Simulation summary

Crystal & Space group & Method & Remark & Result & experiment \\
\hline
CmIn & P4/mmm & r²SCAN & - & ρ × λ (worst axis) 57.5 ×10⁻¹⁶ Ω m² & - \\
Rh$_3$Ir$_2$Pt$_3$ & #71 & r²SCAN & - & volume 14 Å³/atom & - \\
KNaSc$_2$Cl$_8$ & #10 & r2SCAN+rVV10 shifted to the HSE06 gap & - & long-wavelength refractive index 1.74; high-frequency dielectric constant 3.03; real part of the complex refractive index at 589 nm 1.77; long-wavelength birefringence 0.105; birefringence Δn at 589 nm 0.120; Abbe number (ν$_d$) 30 & - \\
Y$_3$AgAl$_8$ & #160 & r²SCAN & - & Y 4d contribution to N(E$_F$) in states per eV per Y atom 0.90; Ag 4d contribution to N(E$_F$) in states per eV per Ag atom 0.079; Al 3p contribution to N(E$_F$) in states per eV per Al atom 0.29 & - \\
C15H18Br3ClO3 & C2 & r2SCAN+rVV10 & - & nearest-neighbour C–H distance 1.08 Å; nearest-neighbour C–C distance 1.29 Å; nearest-neighbour C–O distance 1.42 Å; nearest-neighbour C–Cl distance 1.80 Å; nearest-neighbour C–Br distance 1.92 Å & - \\
Hf$_2$TiNi$_3$PdAs$_4$ & #6 & r²SCAN & - & D(E$_F$) 0.13 per eV per atom & - \\
ZrCoIrGa & F-43m & r²SCAN & metallic, and in good metals electrons carry most of the heat & Pugh ratio (K/G) 2.71; longitudinal speed of sound 4.98 km/s; transverse speed of sound 2.47 km/s; average sound velocity 2.78 km/s; Debye temperature 334 K; minimum phonon thermal conductivity 0.90 W/(m K) & - \\
LiEu2H4 & I4/mmm & r²SCAN & - & absolute value of eQV_zz/h at the europium nucleus 35.0 MHz; max. NQR freq. (Eu) 10.5 MHz & - \\
YSc$_2$Rh & #63 & r²SCAN & - & magnetic ordering temperature in the mean-field approximation 82 K; Weiss temperature 82 K & - \\
Ba$_4$SbAsO & #63 & r2SCAN+rVV10 & - & shear modulus μ 22.1 GPa; modulus of elasticity 56.0 GPa; lateral contraction ratio ν 0.27; ρ$_{calc}$ 5.27 g/cm³; bulk modulus B 40.2 GPa; elastic anisotropy (universal index) 0.28 & - \\
C12H36Br2P4Tc & I-42m & r2SCAN+rVV10 & - & ρ$_{calc}$ 1.78 g/cm³ & - \\
BaY2Se4 & Pnma & r2SCAN+rVV10 & - & shear modulus μ 30.1 GPa; modulus of elasticity 76.6 GPa; lateral contraction ratio ν 0.27; ρ$_{calc}$ 5.21 g/cm³; bulk modulus B 56.2 GPa; elastic anisotropy (universal index) 0.11 & density = 5.17 g/cm³ (CaFe2O4 type, X-ray) \\